crystal  symmetry  functional  Re(ε) at 633 nm  optical dielectric constant (imaginary part, 633 nm)
Y3Au7Si4  No. 12  r²SCAN  3.0  23
CrCo2Ir  No. 63  r²SCAN  -2.4  47
MgV4Ir5  No. 123  r²SCAN  2.8  32
LaRh4B4  No. 86  r²SCAN  7.7  23
Ba2PdSi  No. 38  r²SCAN  7.6  12
Ca2YAgAu2In3  No. 38  r²SCAN  -9.8  19
YAg3Pd4O12  No. 204  r²SCAN  7.2  12
V4GeSiC2  No. 187  r²SCAN  -0.16  19
Cu3SiSe4  No. 121  r²SCAN  5.2  0.52
Mg4In2Ga3  No. 12  r²SCAN  -35  23
Hg3Tl6SeS2  No. 12  r2SCAN+rVV10  14  10
Sc3Rh4Ga  R-3m  r²SCAN  -2.6  13